Simulation summary

Li4 O5 Te1 [P1̄] / DFT-HSE06 / calculated E_gap: 4.90 eV
Nb2Ni3Ga [P63/mmc], (0001) surface / DFT-r2SCAN (remark: on (0001), S next to Ga and Nb, H to Nb and Ni) / E_ads(dissociated H₂S, adjacent fragments, r2SCAN): -2.10 eV
Ba1 O9 Si3 Ti1 [P6̄c2] / DFT-r2SCAN / E_f: -3.20 eV/atom
Ge₄(CO₃)Br₆·H₂O [P2₁/m] / r2SCAN+rVV10 / E_f: -0.84 eV/atom
Ag5 Ge1 O4 [P2₁/c], Cd substitutional on Ag (Cd_Ag) / the study of a defect (r2SCAN, against HSE06's band edges) / ΔH_f of the defect at E_F = E_VBM + E_g/2 in its most favorable growth limit: 0.58 eV
Ge1 O32 Pb8 Ti7 [Fmm2] / DFT-HSE06 / calculated band-gap energy (incl. SOC): 2.60 eV / crystallographic density D_x: 7.48 g/cm^3 / formation energy with respect to competing phases: 97 meV/atom
Be1 Cd4 S5 [I4̄] / DFT-HSE06 / calculated E_gap: 2.60 eV
YZr2N3 [P-3m1] / DFT-r2SCAN / ρ(300 K) for 8 nm × 8 nm wire from r2SCAN: 30.0 uOhm cm